{"compound": "amorphous InGaZnO4", "system": "Zn atom (bonded to 4 O; 2.73 Å from the defect) at an O vacancy holding one H (charge -1; as H on metal; the missing O was bonded to 3 In and 1 Zn; nearest metals In at 1.7 Å, Zn at 1.7 Å, In at 2.1 Å, In at 2.5 Å and Ga at 3.6 Å)", "method": "LAK on r²SCAN geometries", "remark": "such values missed their lab check; a learned potential made the glass; it may ionize in a larger cell; metals trap two of the electrons, and in HSE06 such forms are almost never as stable as charge +1", "quadrupole coupling C_Q of ⁶⁷Zn [MHz]": 18.6}
{"compound": "amorphous Si2N2O surface with 1.7 NH2/nm², 3.4 OH/nm² and 3.4 NH/nm²", "system": "etch step (*O)2Si(OH)2 + H2O(g) → (*O)Si(OH)3 + *OH (H2O breaking the Si-O back bond; once the site has reacted with 1 H2O), at the Si that starts bonded to O at 1.60, O at 1.63, O at 1.63 and O at 1.63 Å, whose 1.60 Å bond breaks, 1.18 nm² cell", "method": "r²SCAN+rVV10", "remark": "one patch of a glass that a learned potential made; one site of one small amorphous model; the surface is metastable, as it has a lower form", "highest occupied level of the slab (before the step, relative to vacuum) [eV]": -5.88, "lowest unoccupied level of the slab (before the step, relative to vacuum) [eV]": -1.40, "change in the cell's outward dipole (at the transition state, from the surface before the step) [e Å]": 0.06, "Hirshfeld charge of the reacting Si atom (at the transition state) [e]": 0.56}
{"compound": "Os", "space_group": "P63/mmc", "system": "free-standing 1.08 nm thick (0001) film, 5 atomic layers, with 7.7 F atoms/nm² adsorbed in an ordered layer on the top face", "method": "r2SCAN", "height of F above the film's highest atom [Å]": 1.93, "shortest distance from adsorbed F to Os [Å]": 1.93}
{"compound": "a-In-Zn-O (cation ratio In:Zn = 1:2)", "system": "O atom (of a hydroxyl; neighbours In at 2.12 Å (which has 6 O), In at 2.14 Å (6 O); H at 0.978 Å; 0.98 Å from the defect) at interstitial H (charge +1; as a hydroxyl; nearest metals Zn at 2.3 Å, In at 2.5 Å, In at 2.6 Å, In at 2.8 Å and In at 2.9 Å), 1 eV broadening, energy scale calibrated to ZnO's measured peak", "method": "r²SCAN with half a core hole", "remark": "such values missed their lab check; a learned potential made the glass", "onset of the O K-edge absorption (where the cross-section reaches 0.25 Mb) [eV]": 533.01, "centroid of the O K-edge absorption (over 528 to 548 eV) [eV]": 539.97, "peak energy of the O K-edge absorption (1st of 2 peaks) [eV]": 534.5, "peak energy of the O K-edge absorption (2nd of 2 peaks) [eV]": 540.4}
{"compound": "4H-SiC", "space_group": "P63mc", "system": "Mg on Si's site next to Ti on Si's site, 4H polytype, charge -1, spin 1/2, on the quasi-cubic site of Si and the quasi-cubic site of Si, about C1 symmetry, nucleus: Mg with 4 C at 2.07 to 2.18 Å, part of the defect, 2.18 Å from the atom with the most spin", "method": "r²SCAN on HSE06 geometries", "remark": "the isotropic part lacks core polarization", "isotropic ²⁵Mg hyperfine coupling a [MHz]": 3.57, "axial ²⁵Mg hyperfine coupling b (A∥ = a + 2b) [MHz]": -3.14}
{"compound": "(101)-oriented alpha-cristobalite SiO2 with 4.9 Q3 Si-OH surface sites per nm²", "system": "band of the O-H stretch of OH bonded to La and Si (one mode per cell) at the reacting site before the step La-O-H* + HfCl4 → La-O-HfCl3* + HCl (earlier: LaCp3 binds at O-H and loses Cp as CpH, then H2O replaces the grafted group's Cp with OH, releasing CpH (twice)), 1.6 nm² cell", "method": "r²SCAN+rVV10", "remark": "not checked against measurements; other bonds also changed, which the equation doesn't show", "infrared intensity (per cell, field normal to the surface) [km/mol]": 8.5}
{"compound": "monoclinic ZrO2", "space_group": "P21/c", "system": "Rh on Zr's site, charge 0, spin 1/2, about C1 symmetry, nucleus: O with 1 Rh at 2.07 Å and 3 Zr at 2.17 to 2.29 Å, 2.07 Å from the atom with the most spin", "method": "PBEsol on HSE06 geometries", "isotropic ¹⁷O hyperfine coupling a [MHz]": 0.42, "axial ¹⁷O hyperfine coupling b (A∥ = a + 2b) [MHz]": -3.45, "quadrupole coupling eQVzz/h of ¹⁷O [MHz]": -4.18, "net spin on the atom (in its Voronoi cell) [electrons]": 0.018}
{"compound": "the gas-phase dissociative electron attachment e⁻ + MnCp(CO)(SMe2) → MnCp(CO)⁻ + Me2S", "method": "B2GP-PLYP-D3(BJ)//ωB97X-D3(BJ)", "remark": "not checked against measurements; spin-contaminated", "thermochemical threshold energy at 0 K [eV]": 0.32}